First-principles data

Crystal; Space group; Theory; Remark; Energy of mixing from BiNbO4 and SbNbO4 in the P-1 structure [meV/atom]
BiSbNb2O8; P-1; N12; doubtful: it includes the strain energy of another functional's geometry; -5.734